Q: What does DFT (r2SCAN) give for an O atom (bonded to 1 In, 1 Ga and 1 Zn; 3.09 Å from the defect) at an O vacancy holding one H (charge +1; as H on metal; the missing O was bonded to 1 In, 1 Ga and 2 Zn; nearest metals Ga at 1.9 Å, Zn at 2.0 Å, In at 2.3 Å, Zn at 2.6 Å and Ga at 3.5 Å) in low-density a-InGaZnO₄ model with ρ = 5.53 g·cm⁻³ (remark: such values missed their lab check; a learned potential made the glass)?
A: The ¹⁷O quadrupolar coupling constant C_Q is 5.05 MHz and the EFG asymmetry parameter η is 0.45.